Calculated properties

1. monoclinic hafnium oxide, La_Hf–W_Hf center, charge +2, spin 1/2, about C1 symmetry, nucleus: La with 7 O at 2.30 to 2.42 Å, part of the defect, 4.38 Å from the atom with the most spin: PBEsol on HSE06 geometries spin density integrated over the atom's Voronoi cell 0.026 electrons
2. oxidation of the Si–C bond in Si(OH)F₂-CH₃ (a cluster model of a low-k organosilicate dielectric) by aqueous H₂O₂, 3 further explicit waters, etchant at 1 mol/L, an alternative to the lowest path found, multistep oxidation: r2SCAN-D4/SMD//B3LYP-D4 (remark: this method missed its lab check) activation free energy at 25 °C (largest rise from the reactants or any earlier minimum) 92.5 kJ/mol
3. gaseous BF2(OH), name: difluoro(hydroxy)borane: binary-encounter-Bethe (BEB) theory on G0W0 levels//ωB97X-D3(BJ) (remark: not checked against measurements) rate coefficient for ionization by electron impact (Maxwell–Boltzmann distribution, k_BT_e = 2 eV) 1.4e-17 m³/s, rate coefficient for ionization by electron impact (Maxwell–Boltzmann distribution, k_BT_e = 3 eV) 2.4e-16 m³/s, rate coefficient for ionization by electron impact (Maxwell–Boltzmann distribution, k_BT_e = 5 eV) 2.8e-15 m³/s, rate coefficient for ionization by electron impact (Maxwell–Boltzmann distribution, k_BT_e = 10 eV) 2.3e-14 m³/s
4. wurtzite aluminum nitride (P6₃mc), C_N–Ge_Al center, charge +1, spin 1/2, about Cs symmetry, nucleus: Al with 3 N at 1.86 to 1.88 Å and 1 C at 2.10 Å, 2.1 Å from the atom with the most spin: PBEsol on HSE06 geometries quadrupole coupling constant CQ(²⁷Al) 11.8 MHz, spin density integrated over the atom's Voronoi cell 0.062 electrons
5. single F adatom on bare rutile TiO2(110): transition-state theory on rev-vdW-DF2 with r2SCAN+rVV10's prefactor (remark: the same calculation in r2SCAN+rVV10 missed its lab check on barriers; it may desorb before it hops; depends on the slab's thickness) site-to-site jump frequency per path along the second-easiest direction at 25 °C 1.2e-39 s⁻¹, site-to-site jump frequency per path along the second-easiest direction at 100 °C 3e-29 s⁻¹, site-to-site jump frequency per path along the second-easiest direction at 250 °C 2.1e-17 s⁻¹, site-to-site jump frequency per path along the second-easiest direction at 400 °C 7.5e-11 s⁻¹
6. InSb(110) clean surface, reaction GaCH3(g) → GaCH3* (adsorption of a growth species), 1.80 nm² cell: RPBE//r2SCAN+rVV10 (remark: not checked against measurements) reaction energy for adsorption (negative if exothermic) -0.92 eV
7. sapphire (alumina), Alᵢ center, net spin 0 μB at charge -1 and 1 μB at charge -2, in a metastable form at charge -1: DD-r2SCAN (−/2−) CTL above the VBM 8.49 eV, (−/2−) CTL below the CBM 1.66 eV
8. cubic diamond (carbon), Na_C center, charge -1, spin 1, about C2v symmetry, nucleus: C with 4 C at 1.52 to 1.55 Å, 2.24 Å from the atom with the most spin, mean of 2 alike: r2SCAN on HSE06 geometries (remark: in a test radical the isotropic part was over 25% off the all-electron value) carbon-13 contact hyperfine coupling 23.3 MHz, dipolar part of the ¹³C hyperfine interaction, (A∥ − A_iso)/2 2.47 MHz
9. regular Si-Si bond with added H and F near the interface of SiO2 on Si(001) (model 2), 1.9 Å into the Si from interface 1: HSE06 (remark: one site in one model; not checked against measurements) passivation energy with atoms taken from or released to H₂ and F₂ molecules, EF at mid-gap of Si (negative exothermic) -4.01 eV, passivation reaction energy (negative if exothermic) from HF (Fermi level at mid-gap of Si) -1.11 eV
10. GaN:Ca,Nb (16.7 and 8.33 cat%, respectively), layered hexagonal structure with the layers fixed flat, stress-free, one quasi-random Ga36Ca8Nb4N48 cell: PBEsol (remark: not checked against measurements) a-axis length 3.465 Å, cell length c 4.628 Å
11. hexagonal gallium nitride, Mn_Ga–S_N center, charge 0, spin 5/2, about Cs symmetry, nucleus: Ga with 4 N at 1.91 to 1.96 Å, 3.02 Å from the atom with the most spin, mean of 2 alike: PBEsol on HSE06 geometries nuclear quadrupole coupling constant (NQCC) of gallium-69 -7.70 MHz, spin density integrated over the atom's Voronoi cell 0.014 electrons
12. CdF2(111), reaction CdBr* + F* → Cd vacancy + CdFBr(g) at a top Cd atom (originally bonded to 7 F), 1.50 nm² cell: r2SCAN+rVV10 (remark: not checked against measurements) energy required for desorption of the etch product 4.72 eV
13. gallium zinc oxide (amorphous, 1 Ga per 1 Zn), O atom (bonded to 1 Ga and 2 Zn; 3.32 Å from the defect) at interstitial H (charge -1; as a hydroxyl; nearest metals Zn at 2.2 Å, Zn at 2.3 Å, Zn at 2.4 Å, Zn at 2.5 Å and Zn at 2.8 Å): HSE06 on r2SCAN geometries (remark: such values missed their lab check; a learned potential made the glass; metals trap two of the electrons; includes a lasting rearrangement of the glass) ¹⁷O quadrupolar coupling constant C_Q 5.20 MHz
14. cubic indium oxide, Hᵢ–Oᵢ center, net spin 1 μB at charge +2 and 0 μB at charge +1, in a metastable form at charge +2: r2SCAN (remark: the pair isn't bound at some charges; one charge would lose its carrier to a band; the host also self-traps holes; such energies were too low in their lab check) vertical photoionisation energy for hole release from charge state +2 0.71 eV
15. zirconium silicate (I4₁/amd), v_O–Hᵢ center, charge 0, spin 1/2, about Cs symmetry, nucleus: Si with 4 O at 1.63 Å, 3.62 Å from the atom with the most spin: HSE06 (remark: this charge is never the stable one) spin density integrated over the atom's Voronoi cell 0.007 electrons, s-orbital spin population in the atom's PAW sphere 0.003 electrons, p-orbital spin population in the atom's PAW sphere 0.001 electrons, d contribution to the site's PAW-sphere spin magnetisation 0.002 electrons
16. amorphous Al2O3 on amorphous InGaZnO4, Zn atom (bonded to 3 O at 1.99 to 2.10 Å and 1 Ga at 2.46 Å; 1.8 Å from the defect's centre; 3.9 Å into the amorphous InGaZnO4 from the interface) at an O vacancy (charge 0; 3.9 Å into the amorphous InGaZnO4 from the interface) in a stack: r2SCAN ΔSCF on HSE06 geometries (remark: atoms' shifts narrowly missed their lab check; one small model of the interface; includes a wider rearrangement of the stack) Zn 2p binding energy shift relative to the average inside the defect-free amorphous InGaZnO₄ -0.25 eV